Calculated properties

LiAlSe2 (space group I-42d) by GGA-PBE → formation energy -1.1 eV/atom
LaAuBr$_6$ (space group C2), ISPIN = 1 by r²SCAN+rVV10 → formation energy -1.1 eV/atom
lithium metatitanate (space group C2/c) by GGA-PBE → formation energy -2.6 eV/atom [measured: Li2TiO3 (A): formation enthalpy -1670.7 kJ/mol (298 K)]
Cs$_4$Mn$_3$F$_{13}$ (space group P4/mmm) by r²SCAN → formation energy -3.0 eV/atom
barium tungstate (space group Cmcm) by r²SCAN → formation energy -2.8 eV/atom [measured: BaWO4 (I41/a): formation enthalpy -407.7 kcal/mol (298 K)]
EuPtGe$_3$ (space group I4mm) by r²SCAN → formation energy -0.7 eV/atom
Dy$_2$RhHg (space group Fm$\bar{3}$m) by r²SCAN → formation energy -0.7 eV/atom
barium disilicate (space group Pmn2$_1$) by r²SCAN → formation energy -3.2 eV/atom [measured: BaSi2O5 (Pnma): formation enthalpy -2553.1 kJ/mol (298 K)]